DFT results

baddeleyite-type HfO2, Pb_Hf, charge +1, spin 1/2, about C1 symmetry, nucleus: O with 2 Hf at 2.14 to 2.17 Å and 1 Pb at 2.35 Å, with the most spin by hybrid DFT (HSE06) -> isotropic ¹⁷O hyperfine coupling a -43.8 MHz, axial ¹⁷O hyperfine coupling b (A∥ = a + 2b) -118 MHz, quadrupole coupling eQVzz/h of ¹⁷O -13.6 MHz, field-gradient asymmetry η 0.15, net spin on the atom (in its Voronoi cell) 0.801 electrons, net s spin on the atom (in its PAW sphere) 0.011 electrons
(101) surface of α-cristobalite SiO2 with 4.9 Q³ silanols per nm², reaction O-SiH2(NHtBu)* + O → O-SiH(NHtBu)* + OH (hydrogen abstraction by a radical; following O-H* + SiH2(NHtBu)2 → O-SiH2(NHtBu)* + tBuNH2; the grafted Si is bonded to one O of the surface), 1.63 nm² cell by RPBE//r2SCAN+rVV10 (remark: not checked against measurements; no saddle was found) -> overall barrier (largest rise from any state to a later one, desorption included) 0.09 eV